DFT results

Crystal, Symmetry, System, Method, Computed bandgap [eV]
tetragonal Ag6InSn intermetallic, "P4/mmm, tetragonal", +3% biaxial strain in the (001) plane, WC, 0.0
tetragonal RuCoNi intermetallic, "I4mm, tetragonal", -, LAK, 0.0